Calculated properties

Crystal	Symmetry	Case	Theory	Remark	Result
CsSiTe3	#9	neutral Te monovacancy (V_Te) (site 4 of 6), supercell size: 40 atoms, reference: pure elements	LDA	doubtful: it includes the strain energy of another functional's geometry	formation enthalpy 1.51 eV
NaCl-type HgPo	-	-	HISS	-	theoretical energy band gap 0.00 eV
Tl5LaTe4	#12	-	LDA	-	theoretical minimum direct band gap 1.087 eV
Ru6TiScB	#216	-	LAK	-	theoretical energy band gap 0.00 eV
ordered Mg0.5Hg0.25Zn0.25S(11-20) surface	#156	6.0-Å-thick slab	r²SCAN	-	IP 6.19 eV
ordered Hf0.5Ti0.5SSe	#12	free-standing 2D crystal, 1L	LDA	-	electron affinity χ 5.68 eV
Al2Co3Mo(110) surface	#123	7.7-Å-thick slab	MACE-MPA-0 (machine-learned potential)	-	surface energy 2.25 J/m^2
CaHSBr	P63mc	Se substituting for Br, 1 in 18	B3LYP	doubtful: differences from other cells or methods may come from unequal k-meshes, smearings or other settings	max. atomic spin moment m_s 0.508 Bohr magnetons
Rh3In4	R-3m	(10-11) surface, 11.5 Å film	HSE12s	doubtful: it includes the strain energy of another functional's geometry	surface energy 1.41 J/m^2
Al3Ru5Ta2	#2	Si dopant on an Al site (Si_Al) (site 1 of 2), substitution level 1/9	PBEsol	-	substitution energy E_sub -0.22 eV
W2S3Te	P2/m	-	r²SCAN+D3(BJ)-ATM+SOC	-	conduction-band effective mass 0.57 m_0
Bi4ScSbTe9	#8	free-standing 2D crystal, layer count 2	r²SCAN+rVV10	doubtful	electron affinity χ 4.64 eV